Ta4Mo2SiCN4 (space group Imm2) by revTPSS (remark: doubtful: it includes the strain energy of another functional's geometry) → Ta2MoCN2–Ta2MoSiN2 mixing energy (Amm2 endmembers as reference) 161.3 meV/atom